tetragonal barium peroxide, under uniaxial strain of +1.5% in the [110] direction | DFT (PBEsol) (remark: doubtful) | orientationally averaged effective hole mass (harmonic average) 3.003 mₑ
ScTi2BiO6 (space group #146) | SevenNet-0 (machine-learned potential) (remark: doubtful: it relaxed to a cell whose proportions differ from the given one's by over 8%) | volume per atom 12.1 Å³ per atom
TiNbS3Se (space group P3m1) | DFT-LDA (remark: doubtful: it includes the strain energy of another functional's geometry) | formation enthalpy -1.19 eV atom⁻¹
ordered Y3Sc0.5Al0.5N4 (space group #12), (001) biaxial strain, ε = +1% | DFT (PBEsol) | maximum distance from N to its first-shell neighbors 2.422 Å | strain along the (001) plane normal -0.602 %
YInN2 (space group #129), (001) biaxial strain, ε = +1.5% | DFT (PBE) | strain along the (001) plane normal -1.124 %
InAlMgO4 (space group #160), under +3% shear between [11-20] and [0001] | r²SCAN+D3(BJ)-ATM | theoretical band gap Eg 3.03 eV
ordered In0.75Ga0.25Te (space group #156) | PBE+D3(BJ) | bulk modulus B0 24 GPa
HfSSe (space group #10), (100) biaxial strain, ε = +2.25% | PET-OMat-S+D3(BJ) (machine-learned potential) | lowest optical phonon frequency at Γ (imaginary shown as negative) 56.53 cm⁻¹